Simulation summary

Crystal & Symmetry & System & Theory & Remark & Result \\
\hline
TaSi₂ (tantalum disilicide) & #180 & interstitial H neighboring a vacant Ta site & r²SCAN & - & relaxation volume (243-site supercell) -2.5 Å³; distance from the defect atom to the nearest Si atom 1.77 Å; distance from the H defect atom to the center of the vacant site 1.69 Å; Bader charge of the H defect atom -0.55 e \\
reaction Ni(dmap)2* → Ni(CH3N(CH3)CHCH(CH3)O)(dmap)* + H* on Ni/Si-terminated NiSi(111) precovered with 3.9 I per nm² & - & 1.54 nm² cell, dmap: 1-dimethylamino-2-propoxide & r2SCAN+rVV10//rev-vdW-DF2 & the same calculation in rev-vdW-DF2 missed its lab check on clean surfaces' barriers; the barrier may be far too high, as the path may not begin at the reactant's lowest pose; the layer rearranges into a higher form than its reference, and a lower one may exist; any barrier to entering the layer is left out & energy of the transition state relative to the gas-phase reactant -1.73 eV \\